DFT results

In5As3Sb2 (I-4m2); MACE-MPA-0+D3(BJ) (machine-learned potential); volume 31.0 Å³ per atom
B2 NiAl (Pm-3m), (110) surface, 6.1 Å film; DFT-PBEsol (remark: doubtful: it includes the strain energy of another functional's geometry); surface energy 1.85 J/m²
trigonal YGa<sub>2</sub>N<sub>3</sub> (P3m1, no. 156), neutral Ga vacancy (V<sub>Ga</sub>) (site 1 of 2), 24-atom cell; DFT-PBE; net spin moment of the cell 3 μB; largest spin moment on one atom 0.585 μB
(11-20) rhombohedral ScTiCN surface (R3m, no. 160), 4.7 Å film; DFT-PBE; work function 3.88 eV
(100) tetragonal ZrGeO<sub>4</sub> surface (I-4m2, no. 119), 7.7 Å film; optB86b-vdW (remark: doubtful: it includes the strain energy of another functional's geometry); surface energy 1.02 J/m²
SrLaCuO4 (I4mm), (100) surface, 5.7 Å film; DFT (LDA) (remark: doubtful); density of states within about 0.2 eV of the Fermi level 0.361 states/eV per atom
orthorhombic In<sub>3</sub>GaP<sub>3</sub>As (Pmm2, no. 25); PW91; theoretical widest gap near the Fermi level 0.419 eV; theoretical gap between filled and empty levels 0.419 eV
monoclinic Cr<sub>2</sub>AlAs (P2<sub>1</sub>, no. 4); DFT-PBE (remark: doubtful); magnetic moment 0.26 μB per atom
(001) scheelite-type CaMoO<sub>4</sub> surface, 5.7 Å film; DFT-PBEsol; surface energy 0.44 J/m²
SnGe (P63/mmc); DFT-PBEsol; density of states within about 0.2 eV of the Fermi level 0.506 states/eV per atom; mean Fermi velocity 11.05 10⁵ m/s
CdTe, slab cut parallel to the (110) plane, about 9 Å thick, with Se for the outermost Te; DFT-PBEsol; theoretical band gap 1.06 eV
cubic ZnPb<sub>3</sub> (Pm-3m, no. 221); DFT-PBEsol (remark: doubtful); density of states within about 0.4 eV of the Fermi level 0.512 states/eV per atom
(100) monoclinic RuNiGe<sub>2</sub> surface (P2<sub>1</sub>, no. 4), 14.3 Å film; DFT-PBE; surface energy 1.40 J/m²
(010) orthorhombic ordered Ga<sub>0.5</sub>Al<sub>0.5</sub>Sb surface (Pmc2<sub>1</sub>, no. 26), 22.5 Å film; DFT (r2SCAN); electron affinity 4.00 eV
(010) orthorhombic TiNbO<sub>4</sub> surface (Cmmm, no. 65), 3.4 Å film; DFT-PBE; mean distance to the nearest neighbour 1.954 Å; distance between the film's outermost nuclei 2.550 Å; shortest distance between two atoms 1.945 Å
(11-20) trigonal LaYO<sub>3</sub> surface (P3m1, no. 156), 5.7 Å film; DFT (LDA); ionization energy 4.05 eV
(110) B2 PdIn surface, 9.2 Å film; DFT-PBEsol; theoretical band gap 0.00 eV; vs experiment: bulk PdIn (B2, Pm-3m): band gap 0 eV (a metal, no gap)
hexagonal InS (P-6m2, no. 187), two-dimensional crystal, 3 layers; HSEsol; theoretical band gap 1.92 eV; vs experiment: bulk InS (β, orthorhombic, Pnnm): band gap 2.07 eV (indirect)
W2SSe2Te (Cm), sheet, 1 layer; r2SCAN+D3(BJ); cleavage energy 0.45 J/m²
monoclinic Ni<sub>3</sub>Cl<sub>5</sub>Br (Cm, no. 8); rev-vdW-DF2 (remark: doubtful); electron effective mass 1.17 electron masses
trigonal Sn<sub>3</sub>Si<sub>8</sub>Ge (P31m, no. 157); MACE-MPA-0 (machine-learned potential); volume 24.2 Å³ per atom
IrCu5Al6 (Pmmm), neutral Cu vacancy (next to 8 Al, 5 Cu and 1 Ir), 24-atom cell, from the pure elements; PET-MAD-S 1.6 (machine-learned potential); formation energy 0.09 eV
(010) orthorhombic BeNi<sub>3</sub>Al<sub>2</sub> surface (Cmmm, no. 65), 12.0 Å film; DFT-PBE; surface energy 1.44 J/m²
(11-20) rhombohedral ordered InP<sub>0.8</sub>As<sub>0.2</sub> surface (R3m, no. 160), 6.4 Å film; DFT-PBE; mean distance to the nearest neighbour 2.571 Å; distance between the film's outermost nuclei 4.929 Å; shortest distance between two atoms 2.539 Å
monoclinic TiWAl<sub>6</sub> (C2/m, no. 12), neutral H interstitial defect (H<sub>i</sub>), 24-atom cell; DFT-PBE; density of states within about 0.4 eV of the Fermi level 0.315 states/eV per atom
orthorhombic MgGeCSe (Pmm2, no. 25); rSCAN; theoretical band gap 0.50 eV
monoclinic Zn<sub>2</sub>CdHg<sub>3</sub>Te<sub>6</sub> (Cm, no. 8); MACE-MPA-0 (machine-learned potential); shear modulus (Hill average) 14.91 GPa; Young's modulus (Hill average) 39.40 GPa; highest zone-centre vibration of the computed cell 150.3 cm⁻¹; energy of mixing from ZnHgTe2 and CdHgTe2 in the Cm structure 5.933 meV/atom; Poisson's ratio (Hill average) 0.321; longitudinal speed of sound in a polycrystal 2.954 km/s
YSc2In2N5 (C2/m), (100) surface, 18.7 Å film; HSEsol; electron affinity 5.00 eV
AgCuAl (P3m1), neutral Ag-on-Al antisite, 27-atom cell; DFT-PBEsol (remark: doubtful); density of states within about 0.4 eV of the Fermi level 0.336 states/eV per atom
4H-Ag (P6<sub>3</sub>/mmc, no. 194); DFT-PBE; density of states within about 0.2 eV of the Fermi level 0.274 states/eV per atom; mean Fermi velocity 13.96 10⁵ m/s
TaGa<sub>2</sub>Al, slab cut parallel to the (100) plane, about 8 Å thick, with Tl for the outermost Al; DFT-PBEsol; density of states within about 0.2 eV of the Fermi level 0.565 states/eV per atom
In<sub>3</sub>Ga<sub>3</sub>Se<sub>4</sub>Te<sub>2</sub>, two-dimensional crystal; DFT (r2SCAN); lattice constant a 4.002 Å; lattice constant b 20.74 Å; mean distance to the nearest neighbour 2.547 Å; height between the outermost atoms 5.527 Å; mean distance from Ga to its 4 nearest neighbours 2.548 Å